crystal	system	method	remark	result
low-density amorphous InGaZnO₄ (4.75 g/cm³)	10 O atoms (those within 4 Å of the defect) at an O vacancy (charge 0; the missing O was bonded to 1 In, 2 Ga and 1 Zn; nearest metals Ga at 1.6 Å, In at 2.1 Å, Ga at 2.2 Å, Zn at 2.5 Å and Ga at 2.9 Å)	r2SCAN meta-GGA	not checked against measurements; a learned potential made the glass	average initial-state O 1s BE shift vs. the same atoms in the defect-free cell -0.09 eV
a-In-Ga-O (cation ratio In:Ga = 1:1)	14 O atoms (those within 4 Å of the defect) at interstitial H (charge -1; as H on metal; nearest metals In at 1.9 Å, In at 2.3 Å, In at 2.7 Å, In at 3.2 Å and Ga at 3.4 Å)	r2SCAN meta-GGA	not checked against measurements; a learned potential made the glass; usually not the lowest form at this charge; without the cell's charged background, about 0.2 eV higher per unit of positive charge	average initial-state O 1s BE shift vs. the same atoms in the defect-free cell -0.10 eV
amorphous 1:1:2 indium-gallium-zinc oxide	10 O atoms (those within 4 Å of the defect) at an O vacancy holding one H (charge +1; as H on metal; the missing O was bonded to 1 Ga and 2 Zn; nearest metals Ga at 1.8 Å, Zn at 2.0 Å, Zn at 2.5 Å, Zn at 3.5 Å and Zn at 3.7 Å)	r2SCAN meta-GGA	not checked against measurements; a learned potential made the glass; without the cell's charged background, about 0.2 eV higher per unit of positive charge	average initial-state O 1s BE shift vs. the same atoms in the defect-free cell 0.19 eV
amorphous In-Ga-Zn oxide (In:Ga:Zn = 5:1:3)	13 O atoms (those within 4 Å of the defect) at an O vacancy (charge 0; the missing O was bonded to 2 In, 1 Ga and 1 Zn; nearest metals In at 1.6 Å, In at 2.0 Å, Zn at 2.5 Å, Ga at 2.8 Å and Zn at 3.6 Å)	r2SCAN meta-GGA	not checked against measurements; a learned potential made the glass	average initial-state O 1s BE shift vs. the same atoms in the defect-free cell -0.01 eV
amorphous 3:1:2 indium-gallium-zinc oxide	11 O atoms (those within 4 Å of the defect) at interstitial H (charge -1; as H on metal; nearest metals Ga at 1.6 Å, Zn at 2.1 Å, In at 3.1 Å, Zn at 3.2 Å and In at 3.3 Å)	r2SCAN meta-GGA	not checked against measurements; a learned potential made the glass; usually not the lowest form at this charge; includes a lasting rearrangement of the glass; without the cell's charged background, about 0.2 eV higher per unit of positive charge	average initial-state O 1s BE shift vs. the same atoms in the defect-free cell -0.13 eV
model 2 of the amorphous SiO₂/amorphous InGaZnO₄ heterostructure	model's 2 O atoms bonded to three Zn and one In in the amorphous InGaZnO4 in a stack	PBEsol on HSE06 geometries	atoms' shifts narrowly missed their lab check; one small model of the interface	mean initial-state O 1s binding energy shift relative to the average in the amorphous InGaZnO₄ interior -0.23 eV; min. initial-state O 1s CLS (vs. a-InGaZnO₄ interior average) -0.32 eV; max. initial-state O 1s BE shift (vs. mean BE inside the a-InGaZnO₄) -0.14 eV
a-Y₂O₃/a-SiO₂ stack	model's 3 O atoms bonded to five Y in the amorphous Y2O3 in a stack	PBEsol on HSE06 geometries	atoms' shifts narrowly missed their lab check; one small model of the interface	mean initial-state O 1s binding energy shift relative to the average in the amorphous Y₂O₃ interior 0.17 eV; min. initial-state O 1s CLS (vs. a-Y₂O₃ interior average) 0.03 eV; max. initial-state O 1s BE shift (vs. mean BE inside the a-Y₂O₃) 0.31 eV
amorphous 2:1:1 indium-gallium-zinc oxide	99 O atoms, non-defective cell, melt-quench realization 3	r2SCAN meta-GGA	not checked against measurements; a learned potential made the glass	mean O 1s core-level binding-energy shift in the initial-state approximation for the 11 sites coordinated by 2 In and 1 Ga, referenced to the mean of all O sites 0.03 eV; mean O 1s core-level binding-energy shift in the initial-state approximation for the 3 sites coordinated by 2 In and 2 Ga, referenced to the mean of all O sites 0.31 eV; mean deviation of the initial-state 1s binding energy from the all-oxygen average for the 11 oxygen atoms bonded to 2 In, 1 Ga and 1 Zn 0.15 eV; mean O 1s core-level binding-energy shift in the initial-state approximation for the 3 sites coordinated by 2 In and 1 Zn, referenced to the mean of all O sites -0.07 eV; mean O 1s core-level binding-energy shift in the initial-state approximation for the 3 sites coordinated by 2 In and 2 Zn, referenced to the mean of all O sites 0.29 eV; mean initial-state O 1s BE shift of the 9 atoms with 3 In nearest neighbors (vs. the overall O mean) -0.41 eV
amorphous 1:3:2 indium-gallium-zinc oxide	13 O atoms (those within 4 Å of the defect) at an O vacancy holding one H (charge +1; as H on metal; the missing O was bonded to 3 Ga; nearest metals Ga at 1.7 Å, Ga at 1.9 Å, Ga at 2.0 Å, Zn at 3.5 Å and Zn at 3.5 Å)	r2SCAN meta-GGA	not checked against measurements; a learned potential made the glass; without the cell's charged background, about 0.2 eV higher per unit of positive charge	average initial-state O 1s BE shift vs. the same atoms in the defect-free cell 0.13 eV
amorphous 4:1:1 indium-gallium-zinc oxide	12 non-hydroxyl O atoms (those within 4 Å of the defect) at interstitial H (charge -1; as a hydroxyl; nearest metals In at 2.6 Å, In at 2.6 Å, Zn at 2.7 Å, In at 2.8 Å and In at 2.8 Å)	r2SCAN meta-GGA	not checked against measurements; a learned potential made the glass; metals trap two of the electrons, and in HSE06 such forms are almost never as stable as charge +1; without the cell's charged background, about 0.2 eV higher per unit of positive charge	average initial-state O 1s BE shift vs. the same atoms in the defect-free cell -0.01 eV
amorphous 4:2:3 indium-gallium-zinc oxide	11 non-hydroxyl O atoms (those within 4 Å of the defect) at interstitial H (charge -1; as a hydroxyl; nearest metals Zn at 2.5 Å, Zn at 2.5 Å, In at 2.6 Å, In at 2.9 Å and In at 3.0 Å)	r2SCAN meta-GGA	not checked against measurements; a learned potential made the glass; it may ionize in a larger cell; metals trap two of the electrons, and in HSE06 such forms are almost never as stable as charge +1; without the cell's charged background, about 0.2 eV higher per unit of positive charge	average initial-state O 1s BE shift vs. the same atoms in the defect-free cell -0.07 eV
amorphous Ga-Zn oxide (Ga:Zn = 1:5)	11 non-hydroxyl O atoms (those within 4 Å of the defect) at interstitial H (charge +1; as a hydroxyl; nearest metals Zn at 2.4 Å, Zn at 2.6 Å, Zn at 2.6 Å, Zn at 2.6 Å and Zn at 2.7 Å)	r2SCAN meta-GGA	not checked against measurements; a learned potential made the glass; without the cell's charged background, about 0.2 eV higher per unit of positive charge	average initial-state O 1s BE shift vs. the same atoms in the defect-free cell 0.14 eV